Simulation summary

## adsorbate-free Pt (111) facet, surface Pt atom (bonded to 9 Pt, and to C of the adsorbate; 0.1 Å above the adsorbate-free surface's top heavy atom; one of 2 alike) beside the adsorbed product of the step Ni(CO)4 → Ni(CO)3* + CO*, coverage 0.94 per nm²
r2SCAN on r2SCAN+rVV10 geometries results
remark: the program warned about the relaxation's electronic state; the product may have lower forms
Bader effective charge of platinum in the ground state: 0.04 e
atoms-in-molecules (AIM) charge on Pt with the core vacancy present and its charge counted: 0.10 e